formula, symmetry, system, functional, remark, formation enthalpy [eV]
RuCuAl6, P2/m, "neutral Cu vacancy, 32-atom cell, from the pure elements", PET-OMAD-S (machine-learned potential), -, 0.77
Hf4ZrSSe9, P3m1, "neutral Se vacancy (site 3 of 9), 45-atom cell, from the pure elements", DFT-PBEsol, doubtful: it includes the strain energy of another functional's geometry, 3.51